According to r2SCAN meta-GGA, Mn2MoO4 (Fd-3m) has a ΔEf of -1.8 eV per atom. Measurements on BeF2 (amorphous) find a bulk modulus of 19 GPa (adiabatic). According to r2SCAN meta-GGA, beta-tridymite-type beryllium difluoride (P6₃/mmc) has a bulk elastic modulus of 73 GPa. According to r2SCAN meta-GGA, BaRuO3 (P63/mmc) (no spin) has a ΔEf of -2.0 eV per atom. At the DFT (PBE) level, tetragonal B₄DyOs₄ (P4₂/n) shows a mean atomic volume of 13 A^3/atom.